DFT results

With PBE0-D3(BJ)//ωB97X-D3(BJ), we obtain for the gas-phase dissociative electron attachment e⁻ + NiH(iPr-amd) → NiH⁻ + iPr-amd (iPr-amd: N,N'-diisopropylacetamidinato) (remark: not checked against measurements; a ground state's spin is unsure) a 0 K thermochemical threshold energy of 2.55 eV.
Calculations on the NCO⁻ + V(NCO)3 fragmentation channel in DEA to gaseous V(NCO)4 with B2GP-PLYP-D3(BJ)//ωB97X-D3(BJ) (remark: not checked against measurements; a structure keeps a stray imaginary mode) yield a 0 K thermochemical threshold energy of -0.02 eV.
With PBE0-D3(BJ)//ωB97X-D3(BJ), we obtain for the NiPr2⁻ + MoCl5 fragmentation channel in DEA to gaseous MoCl5(NiPr2) (remark: not checked against measurements) a 0 K thermochemical threshold energy of 0.45 eV.
With r2SCAN-D4//ωB97X-D3(BJ), we obtain for the gas-phase dissociative electron attachment e⁻ + Mn(iPr-amd)2 → Mn(iPr-amd)⁻ + iPr-amd (iPr-amd: N,N'-diisopropylacetamidinato) (remark: not checked against measurements) a 0 K thermochemical threshold energy of 3.64 eV.